Simulation summary

a-SiO2 (4.1 OH/nm²), reaction Mo(CO)6 → Mo(CO)5* + CO at a full inhibitor layer of 2,2,6,6-tetramethyl-3,5-heptanedione (enol) (bound by Hthd + OH* → C11H19O2* + H2O; 1.4 per nm²), 1.45 nm² periodic slab, gas held at 10 Pa by transition-state theory on ωB97M-V//r²SCAN+rVV10 (remark: not checked against measurements; one patch of a glass that a learned potential made; the reference layer relaxed to a lower form; the separated products may be too high; the slab has a lower form; with estimated vibrations) -> Arrhenius activation energy for product desorption into the gas phase at 250 °C 0.12 eV, log10 of the desorption rate constant of the gaseous product in s⁻¹ at 250 °C 12.4